Task: estimate the r2SCAN+rVV10 result for monoclinic Pb4HgCl8 (lead mercury chloride) (C2/m).
Answer: Vzz at the Hg nucleus -7.49 ×10²¹ V/m², Hg-site field-gradient asymmetry parameter 0.60, absolute value of the nuclear quadrupole coupling constant of mercury 70.1 MHz and position of the highest-frequency peak in the mercury NQR spectrum 37.1 MHz

Task: estimate the r2SCAN result for orthorhombic Sc4Sn intermetallic (Imma).
Answer: Curie temperature TC 296 K and paramagnetic Curie temperature θp 591 K

Task: estimate the r2SCAN result for Pt4Cu3Ga (P4/mmm).
Answer: Vzz at the Pt nucleus 5.25 ×10²¹ V/m² and Pt-site field-gradient asymmetry parameter 0.75

Q: What does r2SCAN with HSE06 band edges give for Al on Hf's site in HfW2O8 (P213) (in the growth that favours it most) (remark: further charges may be stable)?
A: The midgap formation energy is 1.05 eV.